formula & case & functional & Cu-O distance (breaking bond) [Å] & Cu-O Mayer bond order (breaking bond) & Si-H distance (breaking bond) [Å] & Si-H Mayer bond order (breaking bond) & Cu-H distance (forming bond) [Å] & Cu-H Mayer bond order (forming bond) \\
\hline
transition state of the gas-phase ligand exchange Cu(dmap)2 + SiH(CH3)3 → CuH(dmap) + Si(CH3)3(OCH(CH2N(CH3)2)(CH3)) & doublet path; dmap: 1-dimethylamino-2-propoxide & ωB97X-D3(BJ) & 1.96 & 0.72 & 1.67 & 0.52 & 1.67 & 0.42 \\